DFT results

Sc4Mg3Zn [P4/mmm] was studied in r²SCAN, where its G equals 31.6 GPa, its Young's modulus of elasticity equals 79.9 GPa, its Poisson's ratio (μ) equals 0.26, its theoretical density equals 3.00 g/cm³, its hydrostatic bulk modulus equals 56.1 GPa and its A^U equals 4.2.

Within r²SCAN, Ba2Sr3In5Sn [P-6m2] is found to have a G of 17.0 GPa, a Young's modulus of elasticity of 43.4 GPa, a Poisson's ratio (μ) of 0.28, a theoretical density of 5.44 g/cm³, a hydrostatic bulk modulus of 32.3 GPa and an A^U of 0.20.

Hf2MnAl3 [R-3m] was studied in r²SCAN, where its G equals 98.9 GPa, its Young's modulus of elasticity equals 233 GPa, its Poisson's ratio (μ) equals 0.18, its theoretical density equals 8.06 g/cm³, its hydrostatic bulk modulus equals 121 GPa and its A^U equals 0.00.

Within r²SCAN, AgIrF6 [R-3] is found to have a G of 7.8 GPa, a Young's modulus of elasticity of 20.7 GPa, a Poisson's ratio (μ) of 0.33, a theoretical density of 5.92 g/cm³, a hydrostatic bulk modulus of 19.8 GPa and an A^U of 5.0.

ScFe4Ga4Al4 [I4/mmm] was studied in r²SCAN, where its G equals 79.4 GPa, its Young's modulus of elasticity equals 191 GPa, its Poisson's ratio (μ) equals 0.20, its theoretical density equals 5.87 g/cm³, its hydrostatic bulk modulus equals 106 GPa and its A^U equals 0.16.

Ca2W2N5 [C2/m] was studied in r²SCAN, where its G equals 53.2 GPa, its Young's modulus of elasticity equals 141 GPa, its Poisson's ratio (μ) equals 0.32, its theoretical density equals 6.58 g/cm³, its hydrostatic bulk modulus equals 128 GPa and its A^U equals 0.62.

Within r²SCAN, Ca2MgNi16 [R3m] is found to have a G of 76.3 GPa, a Young's modulus of elasticity of 195 GPa, a Poisson's ratio (μ) of 0.28, a theoretical density of 7.24 g/cm³, a hydrostatic bulk modulus of 146 GPa and an A^U of 0.07.

rubidium tetrafluoroaluminate [P4/mbm] was studied in r²SCAN, where its G equals 36.4 GPa, its Young's modulus of elasticity equals 88.4 GPa, its Poisson's ratio (μ) equals 0.21, its theoretical density equals 3.81 g/cm³, its hydrostatic bulk modulus equals 51.5 GPa and its A^U equals 0.87.

C8H10BLiO10 [P-1] was studied in r²SCAN+rVV10, where its G equals 5.8 GPa, its Young's modulus of elasticity equals 15.0 GPa, its Poisson's ratio (μ) equals 0.30, its theoretical density equals 1.64 g/cm³, its hydrostatic bulk modulus equals 11.9 GPa and its A^U equals 2.3.

Y2Pd4Pt2B [P4/mmm] was studied in r²SCAN, where its G equals 37.6 GPa, its Young's modulus of elasticity equals 104 GPa, its Poisson's ratio (μ) equals 0.39, its theoretical density equals 11.3 g/cm³, its hydrostatic bulk modulus equals 155 GPa and its A^U equals 1.1.

HfZrSbAs [P-6m2] was studied in r²SCAN, where its G equals 64.2 GPa, its Young's modulus of elasticity equals 163 GPa, its Poisson's ratio (μ) equals 0.27, its theoretical density equals 8.79 g/cm³, its hydrostatic bulk modulus equals 117 GPa and its A^U equals 1.1.

Within r²SCAN, Y2Cu6Ga [P-3m1] is found to have a G of 29.2 GPa, a Young's modulus of elasticity of 80.1 GPa, a Poisson's ratio (μ) of 0.37, a theoretical density of 7.35 g/cm³, a hydrostatic bulk modulus of 105 GPa and an A^U of 2.4.

Within r²SCAN, MgCdS2 [Pmn21] is found to have a G of 19.7 GPa, a Young's modulus of elasticity of 52.6 GPa, a Poisson's ratio (μ) of 0.34, a theoretical density of 3.79 g/cm³, a hydrostatic bulk modulus of 52.9 GPa and an A^U of 1.9.

Within r²SCAN+rVV10, BiCuSnTe3 [P21/m] is found to have a G of 14.6 GPa, a Young's modulus of elasticity of 37.7 GPa, a Poisson's ratio (μ) of 0.29, a theoretical density of 7.00 g/cm³, a hydrostatic bulk modulus of 26.2 GPa and an A^U of 3.7.

Within r²SCAN+U, FeV3(PO4)6 [R3] is found to have a G of 44.2 GPa, a Young's modulus of elasticity of 107 GPa, a Poisson's ratio (μ) of 0.21, a theoretical density of 3.01 g/cm³, a hydrostatic bulk modulus of 62.5 GPa and an A^U of 0.67.

Within r²SCAN, MgMnRh2 [P4/mmm] is found to have a G of 75.2 GPa, a Young's modulus of elasticity of 193 GPa, a Poisson's ratio (μ) of 0.28, a theoretical density of 8.29 g/cm³, a hydrostatic bulk modulus of 148 GPa and an A^U of 0.61.